Simulation summary

We ran HSEsol on a (101̄0)-oriented ZnCd₅Te₆ surface (P31m, No. 157) (thickness t = 20.4 Å) and found that its theoretical smallest valence-to-conduction band gap at the same k-point is 1.865 eV.
We ran r²SCAN on ordered FeGe₀.₅Si₀.₅ (P4/mmm, No. 123) and found that its elastic tensor component C33 is 402.6 GPa, its elastic tensor component C44 is 49.80 GPa, its Poisson's ratio νH in the Hill approximation is 0.348, its isotropic aggregate VP is 6.468 km s⁻¹, its transverse elastic wave velocity in the polycrystal is 3.124 km s⁻¹ and its Debye temperature (elastic) is 471.3 K.
We ran r²SCAN on B1 ZnO and found that its a-axis lattice constant is 4.267 Å. In experiments on ZnO (Fm-3m), a = 4.27 Å (rock salt, 298 K, high-pressure phase, extrapolated to zero pressure, high-pressure X-ray diffraction).
We ran rev-vdW-DF2 on Cl substituting for S in WMo3S2Se6 (P-6m2) (1 in 6) and found that its substitutional energy is 1.07 eV.
We ran HSE06 on a (010)-oriented ordered Mg₀.₂Cd₀.₈Se₀.₂Te₀.₈ surface (Cm, No. 8) (thickness t = 9.1 Å) and found that its theoretical smallest valence-to-conduction band gap at the same k-point is 2.384 eV.
We ran PET-OMat-S (machine-learned potential) on the neutral point defect Hf(Ga) (12-fold site) in Ga₄Co₂Hf₃ (P3, No. 143) (27-atom supercell, elemental reference states) and found that its formation energy is 0.80 eV.
We ran r²SCAN on the point defect Ag(V) (12-fold site) in V₅S₄ (I4/m, No. 87) (1 of 15 replaced) and found that its DOS near EF (about ±0.4 eV) is 0.650 states/eV per atom.
We ran r²SCAN on the neutral point defect Oᵢ in La₈SiBi₅ (I4̄, No. 82) (28-atom supercell, elemental reference states) and found that its formation energy is -4.95 eV.
When Co₂RhHf₃ (P4/mmm, No. 123) is calculated with r²SCAN, the DOS near EF (about ±0.4 eV) is 0.591 states/eV per atom and the near-EF spin polarization is 39.30 %.
When the point defect In(Al) (next to 4 Al, 2 Nb and 6 Ti) in Al₃NbTi₂ (Cmmm, No. 65) (1 of 18 replaced) is calculated with PBEsol, the DOS near EF (about ±0.4 eV) is 0.683 states/eV per atom.
When a (110)-oriented Al₂CuCo₃ surface (P4mm, No. 99) (thickness t = 3.9 Å) is calculated with r²SCAN, the DOS near EF (about ±0.2 eV) is 0.487 states/eV per atom and the largest atomic spin magnetic moment is 1.798 μ_B.
We ran HSE06 on a (100)-oriented NpNaCO₅ surface (Pmn2₁, No. 31) (thickness t = 9.7 Å) and found that its theoretical bandgap is 0.77 eV.
When a (100)-oriented ordered Sc₀.₂In₀.₆Ga₀.₂N surface (Imm2, No. 44) (thickness t = 6.9 Å) is calculated with HISS (remark: doubtful: the cells may differ in a second way, such as a distortion that only some of them made, so their differences needn't come from the stated change), the E_vac − E_CBM is 3.99 eV.
When the (010) surface of MgZnSe2 (Pmc21) (7.1 Å film) is calculated with WC (remark: doubtful: it includes the strain energy of another functional's geometry), the E_surf is 0.47 J m⁻².
We ran r²SCAN on a (001)-oriented Np₂Se₅ surface (P4₂/nmc, No. 137) (thickness t = 10.3 Å) (remark: doubtful: it includes the strain energy of another functional's geometry) and found that its E_surf is 0.24 J m⁻².
When a neutral C interstitial in Ca2RhPt3 (R-3m) (24-atom cell, from the pure elements) is calculated with PET-MAD-S 1.6 (machine-learned potential), the formation energy is 1.79 eV.